PBE+SOC run on Al₂GaPAs₂ [Imm2, No. 44], (010)-oriented surface, 6.0 Å thick layer finished: valence band maximum below the vacuum level = 5.35 eV
r2SCAN meta-GGA run on cubic perovskite RbMgF3 [Pm-3m], Sr substituting for Rb, 25% Sr (remark: doubtful) finished: total magnetization of the cell = 0.340 Bohr magnetons, max. atomic spin moment m_s = 0.010 Bohr magnetons
DFT-LDA run on ordered In₀.₅Ga₀.₅Se [R3m, No. 160] (remark: doubtful: the gap is so narrow that the bands may be inverted) finished: reciprocal of the direction-averaged inverse hole effective mass = 0.093 m_e
PBE+D3(BJ) run on ordered BiSbS₁.₅Te₁.₅ [Cm, No. 8], 2D sheet, 1-layer finished: formation energy = -0.19 eV/atom
MACE-MPA-0 (machine-learned potential) run on Zr₂N [P4₂/mnm, No. 136], substitutional selenium impurity at the nitrogen site (SeN), on 1 of 8 sublattice sites finished: energy of substitution = 3.13 eV
optB86b-vdW run on AgThPO [P4/nmm, No. 129], (100)-oriented surface, 9.9 Å thick layer (remark: doubtful: it includes the strain energy of another functional's geometry) finished: surface energy γ = 1.68 J/m2
GGA-PBEsol run on YInO3 [Pm] (remark: doubtful: the cell and its end members may not have kept one structure) finished: mixing enthalpy with respect to P21/m Y₂O₃ and P21/m In₂O₃ = 21.35 meV atom⁻¹
GGA-PBEsol run on magnesium tin nitride [R3m, No. 160], neutral magnesium on the tin site (MgSn), 28 atoms per supercell, pure elements as reference finished: formation enthalpy = 0.53 eV
rev-vdW-DF2 run on 1T-cobalt ditelluride, 2D sheet, 4-layer finished: work function = 5.06 eV
GGA-PBEsol run on AgLi₃Pt₂H₄ [C2, No. 5] finished: average volume per atom = 10.1 Å3/atom
GGA-PBE run on magnesia [P4₂/mnm, No. 136], (100)-oriented surface, 13.9 Å thick layer finished: surface energy γ = 0.93 J/m2 [experimental value: MgO (phase not stated): surface energy 1.2 J/m² ((100) face, 77 K)]
GGA-PBEsol run on CoTa₂ [I4/mcm, No. 140], (101)-oriented surface, 5.7 Å thick layer finished: density of states N(E) averaged over approximately E_F ± 0.2 eV = 1.262 states/eV per atom
r2SCAN+rVV10+SOC run on Ti₂HfN₃ [P3̄m1, No. 164], substitutional chlorine impurity at the nitrogen site (ClN) (next to 6 Ti), on 1 of 12 sublattice sites finished: energy of substitution = 3.41 eV
GGA-PBE run on ordered LiIn₀.₅Al₀.₅S₂ [I4̄, No. 82] finished: unit-cell parameter a = 5.685 Å, unit-cell edge length c = 10.78 Å
GGA-PBE run on rhodium metal [Fm3̄m, No. 225], (111)-oriented surface, 6.6 Å thick layer (remark: doubtful: the k-mesh, or the interpolation on it, may be too coarse) finished: density of states N(E) averaged over approximately E_F ± 0.2 eV = 1.742 states/eV per atom
revPBE run on TiZrHfSe₆, neutral zirconium vacancy (VZr) in a sheet, supercell size: 36 atoms finished: work function = 5.75 eV
GGA-PBEsol run on RuNi₃Si₈ [Pm3̄m, No. 221], neutral nickel vacancy (VNi), 24 atoms per supercell, pure elements as reference finished: formation enthalpy = 2.46 eV
MACE-MPA-0 (machine-learned potential) run on PtGeO₃ [Cc, No. 9], (010)-oriented surface, 11.7 Å thick layer finished: surface energy γ = 1.08 J/m2
optB88-vdW run on ordered YSc₀.₅In₀.₅N₂ [Cm, No. 8] finished: reciprocal of the direction-averaged inverse hole effective mass = 0.550 m_e
r2SCAN meta-GGA run on In2Ga3AlAs6 [P3m1], Mg substituting for Al, 1 in 4 finished: unit-cell parameter a = 4.098 Å, unit-cell edge length c = 20.44 Å, doped-site bond distance d_avg, averaged over the 4 nearest neighbours = 2.561 Å, ΔV/V (per-atom volumes) = 0.473 %
GGA-PBE run on LiH [Fm-3m], (110) surface, 8.5 Å film finished: electron affinity χ = 1.21 eV
DFT-LDA run on C40 molybdenum disilicide, substitutional antimony impurity at the silicon site (SbSi), on 1 of 18 sublattice sites (remark: doubtful: it includes the strain energy of another functional's geometry) finished: energy of substitution = 2.91 eV
DFT-LDA run on VMnLiO₄ [Cmcm, No. 63] (remark: not the ground state) finished: calculated HOMO-LUMO energy gap ΔE_HL = 0.456 eV
vdW-DF run on ordered WSe₁.₅S₀.₅ [Cm, No. 8], 2D sheet, 2-layer (remark: doubtful) finished: valence band maximum below the vacuum level = 4.95 eV